Computed values

According to GGA-PBEsol, the (100) SrLaGaO4 surface in I4mm (9.6 Å thick) has a surface energy of 1.14 J/m².
At the r²SCAN+SOC level, the (10-10) surface of Sc4Ru3Ga in R-3m (5.2 Å film) (remark: doubtful: it includes the strain energy of another functional's geometry) shows a surface energy of 2.00 J/m².
At the HSE06 hybrid DFT level, the (11-20) BeZnTe2 surface in P3m1 (6.2 Å thick) shows a surface energy of 0.28 J/m².
At the r2SCAN meta-GGA level, the (110) Ti2Nb3N5 surface in I4/mmm (8.6 Å thick) shows a surface energy of 1.29 J/m².
According to SOGGA, the (010) BaPd5Ga2 surface in Immm (10.6 Å thick) (remark: doubtful: it includes the strain energy of another functional's geometry) has a surface energy of 1.37 J/m².
According to PET-OMat-S (machine-learned potential), the (11-20) Cd2Zn3S2Te3 surface in R3m (8.4 Å thick) has a surface energy of 0.16 J/m².
According to r²SCAN+SOC, the (110) La3Ag4Sn2Ge2 surface in C2/m (19.4 Å thick) (remark: doubtful: it includes the strain energy of another functional's geometry) has a surface energy of 1.05 J/m².
At the r²SCAN+SOC level, the (100) TaNb8 surface in I4/mmm (19.6 Å thick) (remark: doubtful: it includes the strain energy of another functional's geometry) shows a surface energy of 2.44 J/m².